LiBa3Ru2O9 (Cmcm, No. 63), (001) slab, terminated by Li over BaO3 and, on the other side, terminated by BaO3 over Ru
functional: DFT-r2SCAN
mean surface energy: 0.59 J/m²
mean tensile surface stress averaged over directions: 0.1 N/m

CaFe3O(PO4)3 (P2_1/m, No. 11), (001) slab, terminated by O over 3 O and, on the other side, terminated by O over O and P
functional: r²SCAN+U
mean surface energy: 0.82 J/m²
filled surface states above valence top: 0.72 eV
mean tensile surface stress averaged over directions: 2.4 N/m

Al2SnTe (I-42d, No. 122), (101) slab, terminated by half a layer of Al over Te
functional: r²SCAN+rVV10
mean surface energy: 0.76 J/m²
filled surface states above valence top: 0.26 eV
empty surface states below conduction bottom: 0.61 eV
mean tensile surface stress averaged over directions: 0.9 N/m

Sc2In (P6_3/mmc, No. 194), (0001) slab, terminated by Sc over ScIn and, on the other side, terminated by ScIn over Sc
functional: DFT-r2SCAN
mean surface energy: 1.33 J/m²
mean tensile surface stress averaged over directions: 0.8 N/m